Calculations on La diffusion along the coincidence interface between Rh (111) and the Al-terminated (0001) face of α-Al2O3 (3:1 coincidence cell, rotation angle 30°, Al2O3 strained by -2.2% and -2.2%) with DFT-r2SCAN (remark: this method missed its lab check; an idealized interface; the cell's two interfaces act on each other across the thin layer) yield an activation energy including any defect formation (along [-101]) of 2.59 eV, an activation energy including any defect formation (along [1-21]) of 2.59 eV, an activation energy in the easiest direction minus the bulk's of -0.11 eV and an activation energy in the easiest direction minus the bulk's, plus the segregation energy of -3.37 eV.
With DFT-r2SCAN, we obtain for germanium diffusing through bulk copper (remark: this method missed its lab check) an activation energy including any defect formation of 1.75 eV.
With RPBE, we obtain for W diffusing along a symmetric Σ5 (310)[001] tilt boundary in BCC molybdenum (remark: the same calculation in r2SCAN missed its lab check) an activation energy including any defect formation (along [001]) of 2.81 eV, an activation energy including any defect formation (along [1-30]) of 3.24 eV, an activation energy in the easiest direction minus the bulk's of -1.40 eV and an activation energy in the easiest direction minus the bulk's, plus the segregation energy of -1.40 eV.
With DFT-PBEsol, we obtain for silicon diffusing through bulk iridium (remark: the same calculation in r2SCAN missed its lab check) an activation energy including any defect formation of 3.60 eV.
With DFT-PBEsol, we obtain for Co diffusion along the (11-23)[1-100] symmetric tilt grain boundary in hcp Ru (remark: the same calculation in r2SCAN missed its lab check; may depend on the cell's width) an activation energy including any defect formation (along [11-2-2]) of 2.62 eV, an activation energy in the easiest direction minus the bulk's of -3.47 eV and an activation energy in the easiest direction minus the bulk's, plus the segregation energy of -3.72 eV.
With DFT-r2SCAN, we obtain for C grain boundary diffusion along the Σ9 (221)[1-10] symmetric tilt boundary in fcc Au (remark: this method missed its lab check) an activation energy including any defect formation (along [1-10]) of 0.43 eV, an activation energy including any defect formation (along [11-4]) of 0.70 eV, an activation energy in the easiest direction minus the bulk's of -0.09 eV and an activation energy in the easiest direction minus the bulk's, plus the segregation energy of -0.67 eV.
Calculations on B diffusion along the coincidence interface of Ru(0001) with Si-terminated 3C-SiC(111) (matched at 4:3 surface cells, rotated by 30°, SiC strained by 1.4% and 1.4%) with RPBE (remark: the same calculation in r2SCAN missed its lab check; an idealized interface) yield an activation energy including any defect formation (along [2-1-10]) of 1.98 eV, an activation energy including any defect formation (along [01-10]) of 1.98 eV, an activation energy in the easiest direction minus the bulk's of 0.32 eV and an activation energy in the easiest direction minus the bulk's, plus the segregation energy of -0.98 eV.
With DFT-r2SCAN, we obtain for interfacial diffusion of Ge at the Cu(111)/TaN(0001) coincidence interface with N-terminated WC-type TaN (4:3 coincidence cell, rotation angle 30°, TaN strained by -0.6% and -0.6%) (remark: this method missed its lab check; an idealized interface) an activation energy including any defect formation (along [-101]) of 1.23 eV, an activation energy including any defect formation (along [1-21]) of 1.23 eV, an activation energy in the easiest direction minus the bulk's of -0.52 eV and an activation energy in the easiest direction minus the bulk's, plus the segregation energy of -0.54 eV.
With DFT-PBEsol, we obtain for Si diffusion along the coincidence interface of Mo(110) with Ti-terminated TiN(111) (14:13 coincidence cell, rotation angle 0.8°, TiN strained by 0.2% and -2.7%) (remark: the same calculation in r2SCAN missed its lab check; an idealized interface) an activation energy including any defect formation (along [-111]) of 3.87 eV and an activation energy including any defect formation (along [1-12]) of 3.87 eV.
Calculations on Cl diffusion along the Σ11 (113)[1-10] symmetric tilt grain boundary in fcc Rh with RPBE (remark: the same calculation in r2SCAN missed its lab check) yield an activation energy including any defect formation (along [1-10]) of 2.01 eV, an activation energy including any defect formation (along [33-2]) of 2.52 eV, an activation energy in the easiest direction minus the bulk's of -0.58 eV and an activation energy in the easiest direction minus the bulk's, plus the segregation energy of -1.31 eV.
Calculations on Mn diffusion along the coincidence interface of Cu(111) with two sheets of 2H-MoS2 (19:12 coincidence cell, rotation angle 6.6°, MoS2 strained by -0.2% and -0.2%) with RPBE+D4 (remark: the same calculation in r2SCAN missed its lab check; an idealized interface) yield an activation energy including any defect formation (along [-101]) of 1.62 eV, an activation energy including any defect formation (along [1-21]) of 1.62 eV, an activation energy in the easiest direction minus the bulk's of -0.84 eV and an activation energy in the easiest direction minus the bulk's, plus the segregation energy of -0.92 eV.
With RPBE, we obtain for diffusion of Mo in bulk bcc W (remark: the same calculation in r2SCAN missed its lab check) an activation energy including any defect formation of 4.82 eV.
With RPBE, we obtain for B diffusion along the coincidence interface of Ru(0001) with Ti-terminated TiN(111) (16:13 coincidence cell, rotation angle 13.9°, TiN strained by 0.3% and 0.3%) (remark: the same calculation in r2SCAN missed its lab check; an idealized interface) an activation energy including any defect formation (along [2-1-10]) of 1.89 eV, an activation energy including any defect formation (along [01-10]) of 1.89 eV, an activation energy in the easiest direction minus the bulk's of 0.22 eV and an activation energy in the easiest direction minus the bulk's, plus the segregation energy of -0.79 eV.
Calculations on N diffusion along the coincidence interface of Ir(111) with Si-terminated 3C-SiC(111) (4:3 coincidence cell, rotation angle 30°, SiC strained by 1.9% and 1.9%) with RPBE (remark: the same calculation in r2SCAN missed its lab check; an idealized interface) yield an activation energy including any defect formation (along [-101]) of 1.74 eV, an activation energy including any defect formation (along [1-21]) of 1.74 eV, an activation energy in the easiest direction minus the bulk's of -0.27 eV and an activation energy in the easiest direction minus the bulk's, plus the segregation energy of -1.95 eV.
With RPBE, we obtain for Ti diffusion along the coincidence interface of Ru(0001) with Ta-terminated WC-type TaN(0001) (16:13 coincidence cell, rotation angle 13.9°, TaN strained by 2.2% and 2.2%) (remark: the same calculation in r2SCAN missed its lab check; an idealized interface) an activation energy including any defect formation (along [2-1-10]) of 3.48 eV, an activation energy including any defect formation (along [01-10]) of 3.48 eV, an activation energy in the easiest direction minus the bulk's of -1.25 eV and an activation energy in the easiest direction minus the bulk's, plus the segregation energy of -1.45 eV.
Calculations on titanium diffusing through bulk aluminum with DFT-PBEsol (remark: the same calculation in r2SCAN missed its lab check) yield an activation energy including any defect formation of 2.27 eV.
Calculations on diffusive transport of copper along the Al(111)/TiN(111) coincidence interface (TiN terminated by Ti) (13:12 coincidence cell, rotation angle 16.1°, TiN strained by -1.7% and -1.7%) with RPBE (remark: the same calculation in r2SCAN missed its lab check; an idealized interface) yield an activation energy including any defect formation (along [-101]) of 0.99 eV, an activation energy including any defect formation (along [1-21]) of 0.99 eV, an activation energy in the easiest direction minus the bulk's of -0.15 eV and an activation energy in the easiest direction minus the bulk's, plus the segregation energy of -0.28 eV.
Calculations on C diffusion along the coincidence interface between Cu (111) and the Al-terminated (0001) face of α-Al2O3 (13:4 coincidence cell, rotation angle 13.9°, Al2O3 strained by -4.2% and -4.2%) with RPBE (remark: the same calculation in r2SCAN missed its lab check; an idealized interface; the cell's two interfaces act on each other across the thin layer) yield an activation energy including any defect formation (along [-101]) of 0.75 eV and an activation energy including any defect formation (along [1-21]) of 0.75 eV.